At the r2SCAN+D3(BJ) level, a sheet of Bi$_2$Sb$_4$SeTe$_8$ (No. 12) (2L) shows an effective mass of electrons of 0.11 m₀.

At the DFT-r2SCAN level, InAlO$_3$ (No. 36) shows an effective mass of electrons of 0.32 m₀.

At the DFT-r2SCAN level, BiNbO$_4$ (No. 15) shows an effective mass of electrons of 1.17 m₀.

At the DFT-PBEsol level, ScAl2B3N6 (P31m) shows an effective mass of electrons of 0.82 m₀.

According to DFT-HSE06, a sheet of CaTlI$_3$ (No. 11) (4L) has an effective mass of electrons of 0.76 m₀.

According to DFT-r2SCAN, Al$_7$P$_4$As$_3$ (No. 146) has an effective mass of electrons of 0.32 m₀.

At the DFT-PBEsol level, RbSnCl$_2$I (No. 2) (remark: doubtful) shows an effective mass of electrons of 0.24 m₀.

At the AK13 level, LiAgAl$_2$S$_4$ (No. 82) shows an effective mass of electrons of 0.41 m₀.

At the DFT-r2SCAN level, CsRbLa$_2$O$_4$ (No. 187) shows an effective mass of electrons of 0.64 m₀.

According to PBEsol+D3(BJ), PbSbO$_2$I (No. 11) (remark: doubtful) has an effective mass of electrons of 0.62 m₀.

According to DFT (LDA), Pb$_2$Cd$_2$SnSe$_5$ (No. 166) (remark: doubtful: the gap is so narrow that the bands may be inverted) has an effective mass of electrons of 0.18 m₀.

According to r2SCAN+SOC, BaAl$_2$S$_4$ (No. 125) has an effective mass of electrons of 0.63 m₀.

At the DFT-r2SCAN level, Cs$_2$LiAgBrCl$_3$ (No. 25) shows an effective mass of electrons of 0.39 m₀.

At the rVV10 level, a 2D sheet of rhombohedral MnC2O6 (R-3, #148) (thickness of 2 layers) shows an effective mass of electrons of 1.20 m₀.

At the DFT-PBEsol level, Li$_4$AlGa$_3$Se$_8$ (No. 119) shows an effective mass of electrons of 0.17 m₀.

At the TM level, CaZnSbH (No. 166) shows an effective mass of electrons of 0.52 m₀.